Computed values

r2SCAN+rVV10, harmonic gives Cl6Li3Tl (C2/m) a softest optical mode frequency at the Γ point (r2SCAN, negative for an unstable mode) of 84 cm-1, an ω_max(Γ) (r2SCAN, no LO-TO splitting) of 332 cm-1, a minimum r2SCAN phonon frequency at cell-doubling zone-boundary points (negative if imaginary) of 37 cm-1, a max. imag. phonon freq. (r2SCAN, listed as negative, 0 if none) of 0 cm-1, a maximum phonon wavenumber at the r2SCAN level of 391 cm-1 and a ⟨ω_ph⟩ (r2SCAN) of 173 cm-1.
r2SCAN+rVV10, harmonic predicts that IrKTe2 (R-3m) (element: Te) has a softest optical mode frequency at the Γ point (r2SCAN, negative for an unstable mode) of 93 cm-1, an ω_max(Γ) (r2SCAN, no LO-TO splitting) of 182 cm-1, a minimum r2SCAN phonon frequency at cell-doubling zone-boundary points (negative if imaginary) of 28 cm-1, a max. imag. phonon freq. (r2SCAN, listed as negative, 0 if none) of 0 cm-1, a maximum phonon wavenumber at the r2SCAN level of 184 cm-1 and a ⟨ω_ph⟩ (r2SCAN) of 128 cm-1.
r2SCAN, harmonic predicts that Nd2O7Zr2 (Fd-3m) (element: Nd) has a softest optical mode frequency at the Γ point (r2SCAN, negative for an unstable mode) of 45 cm-1, an ω_max(Γ) (r2SCAN, no LO-TO splitting) of 752 cm-1, a minimum r2SCAN phonon frequency at cell-doubling zone-boundary points (negative if imaginary) of 46 cm-1, a max. imag. phonon freq. (r2SCAN, listed as negative, 0 if none) of 0 cm-1, a maximum phonon wavenumber at the r2SCAN level of 762 cm-1 and a ⟨ω_ph⟩ (r2SCAN) of 319 cm-1.
r2SCAN, harmonic predicts that C2MoNSc2 (P63/mmc) (at: M) has a softest optical mode frequency at the Γ point (r2SCAN, negative for an unstable mode) of 92 cm-1, an ω_max(Γ) (r2SCAN, no LO-TO splitting) of 660 cm-1, a minimum r2SCAN phonon frequency at cell-doubling zone-boundary points (negative if imaginary) of -81 cm-1, a max. imag. phonon freq. (r2SCAN, listed as negative, 0 if none) of -81 cm-1, a maximum phonon wavenumber at the r2SCAN level of 670 cm-1 and a lowest phonon frequency at the M point (r2SCAN, negative if imaginary) of -81 cm-1.
r2SCAN, harmonic gives Be2N2Zn (P-3m1) a softest optical mode frequency at the Γ point (r2SCAN, negative for an unstable mode) of 127 cm-1, an ω_max(Γ) (r2SCAN, no LO-TO splitting) of 734 cm-1, a minimum r2SCAN phonon frequency at cell-doubling zone-boundary points (negative if imaginary) of 77 cm-1, a max. imag. phonon freq. (r2SCAN, listed as negative, 0 if none) of 0 cm-1, a maximum phonon wavenumber at the r2SCAN level of 935 cm-1 and a ⟨ω_ph⟩ (r2SCAN) of 497 cm-1.
r2SCAN, harmonic predicts that Mo2N (P63/mmc) has a softest optical mode frequency at the Γ point (r2SCAN, negative for an unstable mode) of 9 cm-1, an ω_max(Γ) (r2SCAN, no LO-TO splitting) of 564 cm-1, a minimum r2SCAN phonon frequency at cell-doubling zone-boundary points (negative if imaginary) of 39 cm-1, a max. imag. phonon freq. (r2SCAN, listed as negative, 0 if none) of 0 cm-1, a maximum phonon wavenumber at the r2SCAN level of 590 cm-1 and a ⟨ω_ph⟩ (r2SCAN) of 304 cm-1.
r2SCAN+rVV10, harmonic predicts that K3NaBaSb2 (R3m) (element: Ba) has a softest optical mode frequency at the Γ point (r2SCAN, negative for an unstable mode) of 52 cm-1, an ω_max(Γ) (r2SCAN, no LO-TO splitting) of 178 cm-1, a minimum r2SCAN phonon frequency at cell-doubling zone-boundary points (negative if imaginary) of 14 cm-1, a max. imag. phonon freq. (r2SCAN, listed as negative, 0 if none) of 0 cm-1, a maximum phonon wavenumber at the r2SCAN level of 183 cm-1 and a ⟨ω_ph⟩ (r2SCAN) of 93 cm-1.
r2SCAN, harmonic gives BePo (P63mc) a softest optical mode frequency at the Γ point (r2SCAN, negative for an unstable mode) of 49 cm-1, an ω_max(Γ) (r2SCAN, no LO-TO splitting) of 467 cm-1, a minimum r2SCAN phonon frequency at cell-doubling zone-boundary points (negative if imaginary) of 39 cm-1, a max. imag. phonon freq. (r2SCAN, listed as negative, 0 if none) of 0 cm-1, a largest phonon wavenumber at the r2SCAN level of 485 cm-1 and a ⟨ω_ph⟩ (r2SCAN) of 247 cm-1.